Calculated properties

[DFT-LDA] CaCuO₂ (space group P4/mmm): density of states within about 0.4 eV of the Fermi level = 0.185 states/eV per atom
[HSE06 hybrid DFT] Al₃Pd (space group Pnma), point defect Ge_Al (9-fold site), 1/24 substitution: density of states within about 0.4 eV of the Fermi level = 0.220 states/eV per atom
[r2SCAN meta-GGA] MnFe4Pt4Ni (space group P4mm) (remark: not the ground state): density of states within about 0.4 eV of the Fermi level = 0.609 states/eV per atom, spin polarisation near the Fermi level = -52.48 %, largest spin moment on one atom = 3.886 μB
[r2SCAN meta-GGA] Nb6SnS8 (space group P-3), Se substituting for S (4-fold site), 1 in 24: density of states within about 0.4 eV of the Fermi level = 0.233 states/eV per atom
[r2SCAN meta-GGA] LaSi₃Sr (space group Cmcm), neutral point defect Siᵢ, 30-atom supercell: density of states within about 0.4 eV of the Fermi level = 0.479 states/eV per atom
[DFT (PBEsol)] MgNY₃ (space group Pm3̄m), neutral point defect Yᵢ, 40-atom supercell: density of states within about 0.4 eV of the Fermi level = 0.783 states/eV per atom
[DFT (PBEsol)] Al₆AsSb₅ (space group P6̄2m): density of states within about 0.4 eV of the Fermi level = 0.376 states/eV per atom, highest zone-centre vibration of the computed cell = 293.4 cm⁻¹, energy of mixing from AlAs and AlSb in the P63/mmc structure = 7.533 meV/atom
[DFT (PBEsol)] EuRhSi₃ (space group I4mm), neutral point defect V_Si (5-fold site), 25-atom supercell: density of states within about 0.4 eV of the Fermi level = 1.480 states/eV per atom, spin polarisation near the Fermi level = 75.24 %, net spin moment of the cell = 33.3 μB, largest spin moment on one atom = 6.616 μB